DFT results

compound & space group & case & method & remark & result \\
\hline
Ti4GeC2S & Amm2 & - & LDA & - & density of states within about 0.4 eV of the Fermi level 0.381 states/eV per atom \\
RbMgAuTe2 & Cmme & - & MACE-MPA-0 (machine-learned potential) & - & energy of formation -0.78 eV/atom \\
ZrAgAl & - & thin (100)-oriented layer, ~11 Å thick, outermost Ag replaced by Cu & GGA-PBEsol & - & mean distance to the nearest neighbour 2.708 Å; height between the outermost atoms 8.983 Å; distance from a replaced site to the nearest atom of the rest of the film 2.475 Å \\
Pt2IBr2Cl3 & Cc & - & r²SCAN & doubtful & hole mass (harmonic mean over directions) 6.653 m_e \\
SnTe3 & P4/mmm & (110) surface, 18.9 Å film & LDA & doubtful & surface energy 0.26 J/m2 \\
NiTa2S6 & C2/m & - & r²SCAN+rVV10 & - & density of states within about 0.2 eV of the Fermi level 0.124 states/eV per atom \\
cotunnite-type MnF2 & Pnma & (001) surface, 6.9 Å film & r²SCAN+rVV10 & not the ground state & ionization energy 6.02 eV \\
HfZrSe2Te2 & Pm & two-dimensional structure, number of layers: 2 & HSE06+D3(BJ) & - & theoretical band gap 0.25 eV \\
CaMg5Se6 & C2/m & neutral Mg vacancy (site 2 of 3), 36-atom cell, from the pure elements & SG4 & doubtful: it includes the strain energy of another functional's geometry & defect formation energy 4.40 eV \\
Fe3Co2Ni3 (110) surface & P4mm & 8.6 Å thick film & r²SCAN & - & surface energy 2.46 J/m2 \\
ordered GaP0.375As0.625 & P2 & neutral arsenic self-interstitial, 32-atom simulation cell & LDA & doubtful: the moment doesn't fit the electron count, so bands are partly filled on this k-mesh & net spin moment of the cell 0.647 μB; largest spin moment on one atom 0.091 μB \\
La2PbI2 & R-3m & neutral lanthanum vacancy, 35-atom cell, μ_i = μ_i(pure element) & rVV10 & - & defect formation energy 3.62 eV \\